{"compound": "MnPtPdNi", "space_group": "No. 47", "method": "vdW-DF-cx", "total magnetic moment per atom [μB/atom]": 1.17}
{"compound": "CrTaNb2N4", "space_group": "No. 166", "method": "DFT-LDA", "total magnetic moment per atom [μB/atom]": 0.27}
{"compound": "LiMnF3", "space_group": "P213", "method": "revPBE", "remark": "not the ground state", "total magnetic moment per atom [μB/atom]": 1.00}
{"compound": "InCo3BiS2", "space_group": "R-3m", "system": "+3% biaxial strain in the (0001) plane, other dimensions held", "method": "DFT (PBEsol)", "total magnetic moment per atom [μB/atom]": 0.12}